Compound & Space group & Case & Method & Conduction band minimum below the vacuum level [eV] \\
\hline
Al3BP4 & Cm & (010) surface, 9.3 Å film & GGA-PBE & 4.0 \\